First-principles data

| crystal | symmetry | system | theory | result |
|---|---|---|---|---|
| Mo<sub>10</sub>NbTa<sub>3</sub>Ti<sub>2</sub> | Pmmm | - | DFT (PBEsol) | V/N 15.8 Å3/atom |
| CaTi2O4-type Al<sub>2</sub>MgO<sub>4</sub> | - | Mo incorporated on the Mg sublattice, 1/6 substitution | DFT (PBEsol) | net μ<sub>spin</sub> per cell 4 μB; maximum site-projected spin moment 2.298 μB |
| Sr2Pd4AuGa3 | P-4m2 | Zn substituting for Ga (5-fold site), 6.67% Zn | r2SCAN meta-GGA | a-axis lattice constant 4.361 Å; c 10.63 Å; doped-site bond distance d<sub>avg</sub>, averaged over the 5 nearest neighbours 2.562 Å; lattice volume change on a per-atom basis -0.164 % |
| In<sub>6</sub>Ni<sub>4</sub>La | I-42m | (001) surface, 14.2 Å slab | HSE06 hybrid DFT | average DOS within approximately ±0.2 eV of the Fermi level 0.537 states/eV per atom |